First-principles data

## Y<sub>2</sub>AuCuSi<sub>2</sub>(11-20) surface (space group P-6m2, #187), film thickness 8.3 Å
PET-MAD-S 1.6 (machine-learned potential) results
surface energy per unit area: 1.57 J/m2

## BeZn<sub>3</sub>S<sub>2</sub>Se<sub>2</sub>(11-20) surface (space group R3m, #160), film thickness 9.5 Å
SG4 results
remark: doubtful: it includes the strain energy of another functional's geometry
surface energy per unit area: 0.42 J/m2

## WRuNiSi3 (space group R3m), (11-20) surface, 3.9 Å film
MACE-MPA-0 (machine-learned potential) results
surface energy per unit area: 1.61 J/m2

## RuPtO<sub>4</sub>(010) surface (space group P2<sub>1</sub>/c, #14), film thickness 9.0 Å
DFT (LDA) results
remark: doubtful: it includes the strain energy of another functional's geometry
surface energy per unit area: 2.06 J/m2

## Mg<sub>5</sub>AgSn<sub>4</sub>(110) surface (space group P4/mmm, #123), film thickness 4.7 Å
DFT-r2SCAN results
surface energy per unit area: 0.53 J/m2

## YRhGa(010) surface (space group Pnma, #62), film thickness 8.5 Å
DFT-HSE06 results
remark: doubtful: it includes the strain energy of another functional's geometry
surface energy per unit area: 1.45 J/m2

## Zr<sub>4</sub>Sb<sub>2</sub>AsP(11-20) surface (space group P-3m1, #164), film thickness 9.6 Å
vdW-DF-C09 results
remark: doubtful: it includes the strain energy of another functional's geometry
surface energy per unit area: 1.88 J/m2

## CaRhSb2 (space group P4/nmm), (100) surface, 6.5 Å film
DFT-PBEsol results
surface energy per unit area: 0.93 J/m2

## Cd<sub>2</sub>ZnSe<sub>3</sub>(110) surface (space group Cmc2<sub>1</sub>, #36), film thickness 12.3 Å
GAM results
remark: doubtful: it includes the strain energy of another functional's geometry
surface energy per unit area: 0.23 J/m2

## ScPdIn<sub>2</sub>(110) surface (space group C2/m, #12), film thickness 11.2 Å
DFT-HSE06 results
remark: doubtful: it includes the strain energy of another functional's geometry
surface energy per unit area: 1.08 J/m2

## NiCu<sub>2</sub>Sn<sub>4</sub>(001) surface (space group C2/m, #12), film thickness 10.3 Å
DFT-HSE06 results
remark: doubtful: it includes the strain energy of another functional's geometry
surface energy per unit area: 0.70 J/m2

## Mg<sub>2</sub>In<sub>7</sub>(0001) surface (space group P-31m, #162), film thickness 7.3 Å
r2SCAN+SOC results
surface energy per unit area: 0.54 J/m2

## Ni<sub>3</sub>Ag<sub>3</sub>Sn<sub>2</sub>(11-20) surface (space group R-3m, #166), film thickness 6.5 Å
r2SCAN+rVV10 results
remark: doubtful: it includes the strain energy of another functional's geometry
surface energy per unit area: 1.33 J/m2

## Au<sub>6</sub>Ag<sub>2</sub>In(010) surface (space group C2/m, #12), film thickness 8.3 Å
DFT-r2SCAN results
surface energy per unit area: 0.96 J/m2

## HfPtGe (space group P-62m), (10-10) surface, 11.6 Å film
r2SCAN-L results
remark: doubtful: it includes the strain energy of another functional's geometry
surface energy per unit area: 2.02 J/m2

## Mg2Ir2Si (space group P4/mbm), (100) surface, 6.1 Å film
DFT-HSE06 results
remark: doubtful: it includes the strain energy of another functional's geometry
surface energy per unit area: 2.00 J/m2

## ScTiGe<sub>4</sub>(010) surface (space group Amm2, #38), film thickness 5.6 Å
DFT-HSE06 results
remark: doubtful: it includes the strain energy of another functional's geometry
surface energy per unit area: 1.67 J/m2

## SrInClBr2 (space group P21/m), (010) surface, 14.1 Å film
HSE12+SOC results
remark: doubtful: it includes the strain energy of another functional's geometry
surface energy per unit area: 0.16 J/m2

## CaYRh<sub>2</sub>(110) surface (space group P4/mmm, #123), film thickness 4.8 Å
DFT (LDA) results
remark: doubtful: it includes the strain energy of another functional's geometry
surface energy per unit area: 1.38 J/m2

## Al<sub>5</sub>P<sub>4</sub>Sb(100) surface (space group I-4, #82), film thickness 13.3 Å
rev-vdW-DF2 results
remark: doubtful: it includes the strain energy of another functional's geometry
surface energy per unit area: 1.47 J/m2

## CsInBr<sub>3</sub>(010) surface (space group P-1, #2), film thickness 22.5 Å
TPSS results
remark: doubtful: it includes the strain energy of another functional's geometry
surface energy per unit area: 0.08 J/m2

## AuSb(110) surface (space group Fm-3m, #225), film thickness 6.0 Å
DFT-PBEsol results
surface energy per unit area: 0.68 J/m2

## Pd<sub>2</sub>Al(100) surface (space group Pnma, #62), film thickness 8.1 Å
DFT-HSE06 results
remark: doubtful: it includes the strain energy of another functional's geometry
surface energy per unit area: 1.65 J/m2

## BaBi<sub>2</sub>O<sub>6</sub>(10-11) surface (space group P-31m, #162), film thickness 3.7 Å
r2SCAN+rVV10 results
surface energy per unit area: 0.82 J/m2

## NiCu<sub>2</sub>Si(100) surface (space group I-4m2, #119), film thickness 5.4 Å
r2SCAN+rVV10 results
surface energy per unit area: 2.09 J/m2

## SrRuIrGa<sub>2</sub>(100) surface (space group I-4m2, #119), film thickness 10.6 Å
MS1 results
remark: doubtful: it includes the strain energy of another functional's geometry
surface energy per unit area: 1.52 J/m2

## Ti2TaNbC3 (space group R3m), (11-20) surface, 4.6 Å film
BLYP results
remark: doubtful: it includes the strain energy of another functional's geometry
surface energy per unit area: 2.74 J/m2

## O3-NaTiS2 (space group R-3m), (11-20) surface, 3.5 Å film
DFT-PBEsol results
surface energy per unit area: 0.55 J/m2

## Ba<sub>8</sub>ZnGa<sub>2</sub>(110) surface (space group C2/m, #12), film thickness 11.0 Å
DFT-PBEsol results
surface energy per unit area: 0.48 J/m2

## Y<sub>2</sub>ScAg(110) surface (space group P4/mmm, #123), film thickness 7.4 Å
DFT-PBEsol results
surface energy per unit area: 1.05 J/m2

## GdLuO<sub>3</sub>(001) surface (space group Pnma, #62), film thickness 11.2 Å
DFT-r2SCAN results
remark: doubtful: it includes the strain energy of another functional's geometry
surface energy per unit area: 1.42 J/m2

## Ta<sub>2</sub>WTiC<sub>4</sub>(100) surface (space group I-4m2, #119), film thickness 4.4 Å
r2SCAN+SOC results
remark: doubtful: it includes the strain energy of another functional's geometry
surface energy per unit area: 1.68 J/m2